Simulation summary

popovite (Cu5O2(AsO4)2) | r2SCAN+U, with HSE06's ε∞ | highest Γ-point phonon frequency including LO–TO splitting: 896 1/cm
Zr4NbC5 in R-3m, no. 166 | r2SCAN | r.m.s. velocity on the Fermi surface: 5.58 10⁵ m/s | plasma energy along the a direction: 4.02 eV | ħω_p,b: 4.02 eV | intraband plasma frequency for c-axis polarisation: 3.68 eV
Ca2Cu in Pnma, no. 62 | optB86b-vdW | formation enthalpy: -0.12 eV atom⁻¹
AlSiP3 in Pnma | r2SCAN | magnetization M: 0.00 μ_B/atom
Ag3AsS4 in Pmn21 | r2SCAN | modulus of rigidity (G): 12 GPa | Young's modulus of elasticity: 34 GPa
NaErP2S6 in P-1, no. 2 | r2SCAN | bulk elastic modulus: 30 GPa
ScAl3N4 in Cm | Boltzmann equation in r2SCAN | wave-like tunneling fraction of the lattice thermal conductivity at 300 K from the Boltzmann transport equation with r2SCAN: 0.00 % | anisotropy factor κ_lat(max)/κ_lat(min) at T = 300 K from the BTE with the r2SCAN meta-GGA: 1.53 | lattice thermal conductivity along the least conductive direction at 300 K (BTE, r2SCAN): 70.07 W/(m K) | ⟨Γ/ω⟩ (phonon BTE, r2SCAN, 300 K): 0.30 % | directionally averaged lattice thermal conductivity κL at 300 K from the r2SCAN phonon BTE: 84.59 W/(m K) | direction-averaged κL (r2SCAN, 300 K, 20 nm grains): 17.5 W/(m K)
Y4IrTe in Pnma, (102) surface | r2SCAN | surface energy per unit area: 0.79 J m-2